Compound	Symmetry	System	Method	Remark	Result
WMoTe4	P-6m2	-	LDA	doubtful	hole mass (harmonic mean over directions) 0.542 m_e
trigonal AuScSe₂	P3m1	(11-20) in-plane biaxial strain of +2.4%	PBEsol	-	volume 25.2 Å³ per atom
tetragonal MnRu₂Al	I4/mmm	-	PBEsol	-	magnetic moment 0.00 μB per atom
trigonal Mg₃Zn₃TeS₂Se₃	P31m	-	PBE	-	density 3.864 g/cm³; mean distance to the nearest neighbour 2.463 Å; lattice constant a 7.163 Å; lattice constant c 6.747 Å; mean distance from the Mg site to its 4 nearest neighbours 2.565 Å